DFT results

optB88-vdW//rev-vdW-DF2 predicts that the step HCOOH* → HCOO* + H* on TMM-precovered Ru(0001) (2.9 TMM/nm²) (1.02 nm² cell, tmm: trimethylenemethane) (remark: not checked against measurements) has a reaction energy for separately adsorbed reactants and products of -0.95 eV. rev-vdW-DF2 predicts that the reaction Hf(CH3)2Cp2* → Hf(CH2)(CH3)Cp2* + H* on Si-terminated HfSi(210) (axes b < c < a) (remark: this method puts whole depositions too far uphill) has a reaction energy for separately adsorbed reactants and products of -0.41 eV. ωB97M-V//r2SCAN+rVV10 predicts that the ligand transfer F* + B(CH3)3 → CH3* + BF(CH3)2, which hands CH3 to a top Li atom (originally bonded to 5 F) on (100) LiF surface (1.18 nm² cell) (remark: not checked against measurements; the ligand ends on another atom) has an energy of the separated products relative to the separated reactants of 1.96 eV. rev-vdW-DF2 gives the reaction Ni(tmeda)Cl2* → NiCl2* + tmeda* on Al-terminated NiAl(100) (tmeda: tetramethylethylenediamine) (remark: this method puts whole depositions too far uphill) a reaction energy for separately adsorbed reactants and products of 0.00 eV.